Simulation summary

When In1 S5 Sb1 Sr2 in Cmc2_1, orthorhombic is calculated with r2SCAN+rVV10, the ρ is 4.30 g/cm3.
We ran r2SCAN on Fe5 Mn1 in Amm2, orthorhombic and found that its ρ is 7.34 g/cm3.
We ran r2SCAN on Ge3 La2 Pt1 Rh4 in P-4m2, tetragonal and found that its ρ is 9.77 g/cm3.
We ran r2SCAN+U on La3 O7 W1 in P2_1/m, monoclinic and found that its ρ is 7.24 g/cm3.
We ran r2SCAN on Mg1 O6 Ru1 Sr2 in R-3, rhombohedral and found that its ρ is 5.44 g/cm3.
We ran r2SCAN on Ir3 La2 P4 Pt1 in P-4m2, tetragonal and found that its ρ is 11.3 g/cm3.
When Mg1 Mo3 O14 Sr6 in P1, triclinic is calculated with r2SCAN+U, the ρ is 5.44 g/cm3.
We ran r2SCAN on Ba1 Ge1 O6 Ru1 in P312, trigonal (remark: elastically unstable) and found that its ρ is 5.21 g/cm3.
When NiIn6Bi2 in P-62m is calculated with r2SCAN+rVV10 (remark: elastically unstable), the ρ is 8.51 g/cm3.
When Nb2PdAl in P4/mmm is calculated with r2SCAN (remark: elastically unstable), the ρ is 8.13 g/cm3.
When Ca2 Cr1 Mn1 N4 in Pmmn, orthorhombic is calculated with r2SCAN (remark: elastically unstable), the ρ is 3.80 g/cm3.
When O6 Rh3 Sc1 in Cmmm, orthorhombic is calculated with r2SCAN, the ρ is 6.75 g/cm3.
When La2SbN in P4/nmm is calculated with r2SCAN+rVV10, the ρ is 6.40 g/cm3.
We ran r2SCAN on Lu1 Pb3 in Pm-3m, cubic (remark: elastically unstable) and found that its ρ is 11.8 g/cm3.
We ran r2SCAN+rVV10 on O1 Rb2 Se2 Si1 in C2/m, monoclinic (remark: elastically unstable) and found that its ρ is 3.51 g/cm3.
We ran r2SCAN on SrCaCuS3 in Cmcm and found that its ρ is 3.51 g/cm3.
We ran r2SCAN+rVV10 on InSb2Te4 in Cmcm and found that its ρ is 6.44 g/cm3.
When BaNbS4 in C2/c is calculated with r2SCAN+rVV10, the ρ is 3.94 g/cm3.
When As1 Cu1 Se3 Sn1 in P2_1/m, monoclinic is calculated with r2SCAN, the ρ is 5.72 g/cm3.
When Ag2 F6 Y1 in Immm, orthorhombic is calculated with r2SCAN, the ρ is 5.60 g/cm3.
In experiments on Ba2 Nb1 O6 Pr1 (Fm-3m), the density is 6.462 g/cm³. We ran r2SCAN on Ba2 Nb1 O6 Pr1 in R-3, rhombohedral and found that its ρ is 6.25 g/cm3.
When Ni2 Pu1 Si2 in I4/mmm, tetragonal is calculated with r2SCAN, the ρ is 9.25 g/cm3.
When In4 La3 Rh4 in Immm, orthorhombic is calculated with r2SCAN (remark: elastically unstable), the ρ is 8.62 g/cm3.
When Au5 Sb2 Sr1 in Immm, orthorhombic is calculated with r2SCAN, the ρ is 11.8 g/cm3.
We ran r2SCAN on ZnTiN2 in P3m1 and found that its ρ is 5.54 g/cm3.
When Ca2Pt4Ga3Sb in P-4m2 is calculated with r2SCAN (remark: elastically unstable), the ρ is 10.1 g/cm3.
When CaBi5 in Cmmm is calculated with r2SCAN+rVV10, the ρ is 9.74 g/cm3.
We ran r2SCAN on Cu3 Sc1 in Pm-3n, cubic (remark: elastically unstable) and found that its ρ is 7.07 g/cm3.
We ran r2SCAN on Ni1 Pt3 V2 in Pmm2, orthorhombic and found that its ρ is 15.1 g/cm3.
When Ba2 P2 Se6 in R-3, rhombohedral is calculated with r2SCAN+rVV10, the ρ is 4.77 g/cm3.
When Ca2 O8 Ti3 in P6_3mc, hexagonal is calculated with r2SCAN, the ρ is 3.53 g/cm3.
When La1 O2 Sc1 Se1 in Cmcm, orthorhombic is calculated with r2SCAN (remark: elastically unstable), the ρ is 5.41 g/cm3.